{"formula": "V_O-2H complex in a-InGaZnO with In:Ga:Zn = 10:1:1", "case": "average over sites", "xc": "HISS", "remark": "a learned potential made the glass; not checked against measurements; in r2SCAN it would probably ionise first at some sites; a larger cell would probably lower r2SCAN's barrier at most sites", "lowest single-hop barrier (charge 0, from two H on metals to one H on metal and a hydroxyl) [eV]": 1.68}
{"formula": "α-quartz silicon(IV) oxide", "case": "oxygen–tin complex (O_i–Sn_Si), charge +2, spin 1, about C1 symmetry, nucleus: Sn with 5 O at 1.88 to 2.39 Å, part of the defect, 3.42 Å from the atom with the most spin", "xc": "DD-PBE0 on HSE06 geometries", "remark": "the isotropic part lacks core polarization", "isotropic ¹¹⁹Sn hyperfine coupling a [MHz]": 5.03, "axial ¹¹⁹Sn hyperfine coupling b (A∥ = a + 2b) [MHz]": -0.79}